Calculated properties

[DFT-r2SCAN] Li₈HfO₆ in R-3: VB1–VB2 splitting = 0.00 eV
[r2SCAN+rVV10] Mg₂Ga₂Te₂S₃ in P-3m1: VB1–VB2 splitting = 0.00 eV
[DFT-r2SCAN] weberite-type La3TaO7 in Cmcm: VB1–VB2 splitting = 0.02 eV
[r2SCAN+rVV10] KNa₂AsS₄ in I-42m: VB1–VB2 splitting = 0.00 eV
[DFT-r2SCAN] NaMgBeF₅ in C2/c: VB1–VB2 splitting = 0.00 eV
[DFT-r2SCAN] Rb2Ga2Sb2O7 in P-3m1: VB1–VB2 splitting = 0.03 eV
[DFT-r2SCAN] RbBi₃O₄Br₂ in Amm2: VB1–VB2 splitting = 0.16 eV
[r2SCAN+rVV10] Ba₃Sr₃Bi₂N₂ in P6₃/mmc: VB1–VB2 splitting = 0.10 eV
[DFT-r2SCAN] Tl₃In(AsO₄)₂ in C2/m: VB1–VB2 splitting = 0.01 eV
[DFT-r2SCAN] Rb3BaMg2H9 in P-3m1: VB1–VB2 splitting = 0.40 eV
[r2SCAN+rVV10] C₂H₁₀N₂O₈P₂Zn₂ in C2/c: VB1–VB2 splitting = 0.02 eV
[r2SCAN+rVV10] Cs₂ZrIBr₅ in I4mm: VB1–VB2 splitting = 0.00 eV
[DFT-r2SCAN] Pr₄Si₃S₁₂ in R3c: VB1–VB2 splitting = 0.01 eV
[r2SCAN+rVV10] Nb₃SeIBr₃Cl₃ in P3m1: VB1–VB2 splitting = 0.00 eV
[r2SCAN+rVV10] CsPbScCl₆ in P312: VB1–VB2 splitting = 0.69 eV
[DFT-r2SCAN] ordered BeTe₀.₇₅Se₀.₂₅ in P-4m2: VB1–VB2 splitting = 0.00 eV